First-principles data

CaKCO$_{3}$F (P-6m2), Ba on the K site ($\mathrm{Ba_{K}}$), 1 out of 4; PBE+D3 (remark: doubtful: it includes the strain energy of another functional's geometry); substitution energy: 1.00 eV
TiHf$_{2}$CN$_{2}$ (Imm2), neutral N on the C site ($\mathrm{N_{C}}$), 30 atoms per supercell; PBE; DOS near E$_{F}$ (about ±0.4 eV): 0.323 states/eV per atom
Ge$_{2}$Si (P3m1), Ga on the Si site ($\mathrm{Ga_{Si}}$) (site 1 of 2), biaxial ε$_{∥}$ = +4.5% in (0001) ({111} in cubic indices), 1/8 substitution; rSCAN (remark: doubtful: it includes the strain energy of another functional's geometry); substitution energy: 0.10 eV
Al$_{2}$Ni (I4/mmm), Ga on the Al site ($\mathrm{Ga_{Al}}$), 1 out of 18; MACE-MPA-0 (machine-learned potential); substitution energy: 0.20 eV
TaNbCS2, sheet; rev-vdW-DF2; DOS near E$_{F}$ (about ±0.4 eV): 0.283 states/eV per atom
NbTa$_{3}$C$_{4}$ (Pm-3m); PBEsol; mean atomic volume: 11.0 Å³/atom
Si$_{3}$GeSn$_{2}$ (Imm2); r2SCAN; m$_{e}$*: 0.27 m_e
GaInAsSb (R3m), neutral native Sb interstitial ($\mathrm{Sb_{i}}$), vs. pure elements, 52 atoms/cell; LDA; energy of formation: 2.19 eV
Pb4CdTe5 (I4/m), (110) surface, 14.2 Å film; PBEsol; surface energy per unit area: 0.32 J/m²
MgZnTe2 (R3m), (11-20) surface, 4.4 Å film; PBEsol; valence band maximum below the vacuum level: 5.69 eV
NiCo$_{2}$Si$_{6}$ (P-3m1); LDA (remark: doubtful: it includes the strain energy of another functional's geometry); ΔE$_{f}$: -0.58 eV/atom
rutile GeO$_{2}$ (P4$_{2}$/mnm), (100) face, 15.6-Å-thick slab; HSE06@PBE; theoretical bandgap energy: 3.32 eV [observed: bulk GeO2 (rutile, P42/mnm): band gap = 4.68 eV]
TiSnO4 (Pmn21); PBEsol; mean atomic volume: 11.3 Å³/atom
SnGe$_{3}$Te$_{4}$ (Cm), (010) face, 4.2-Å-thick slab; HSE06; theoretical bandgap energy: 0.80 eV
Zn$_{2}$SSe (P3m1), neutral missing S atom ($\mathrm{v_{S}}$) (site 2 of 3), 36 atoms per supercell; PBEsol; mean outward displacement of first-shell atoms from the defect site: -0.115 angstrom; maximum change in position of a host atom: 0.654 angstrom
rhombohedral CrCl$_{3}$ (R-3), nanosheet, number of layers: 2; LDA; CBM depth below vacuum: 5.15 eV
alpha-GeSe (Pnma), sheet, 1 layer; rev-vdW-DF2; ΔE$_{f}$: -0.13 eV/atom
2H-WSSe (P6$_{3}$mc), nanosheet, number of layers: 3; r2SCAN+D3(BJ) (remark: doubtful); valence band maximum below the vacuum level: 3.86 eV
Al5SbP2As2 (P1); PBEsol; ΔE$_{f}$: -0.40 eV/atom
Co$_{4}$Mo$_{2}$NbHfSi$_{4}$ (Pm); PBE; mean atomic volume: 13.2 Å³/atom
Sc3AlN4 (I4/mmm), O substituting for N (next to 1 Al and 5 Sc), 1 in 16; MACE-MPA-0+D3(BJ) (machine-learned potential); substitution energy: -3.30 eV
In2AlP2As (Imm2), neutral As vacancy, 30-atom cell, from the pure elements; vdW-DF-cx (remark: doubtful: it includes the strain energy of another functional's geometry); energy of formation: 3.31 eV
GeSb$_{2}$S$_{2}$Te$_{2}$ (R3m), nanosheet, number of layers: 2; rev-vdW-DF2; cleavage energy E$_{cl}$: 0.42 J/m²
MoNbS$_{2}$Se$_{2}$ (P-6m2), neutral Mo on the Se site ($\mathrm{Mo_{Se}}$), 24 atoms per supercell; optB88-vdW; DOS near E$_{F}$ (about ±0.4 eV): 0.457 states/eV per atom